DFT results

crystal  case  theory  remark  result  measured
AsSbSe2Te  2D sheet, bilayer, 180° twist, Se on top of As  PBE+D3(BJ)  doubtful: the k-points may have missed a band edge, or a crossing of bands  conduction band minimum below the vacuum level 4.77 eV  -
GaP  -  LAK  -  B0 80 GPa  bulk modulus 89 GPa (cubic)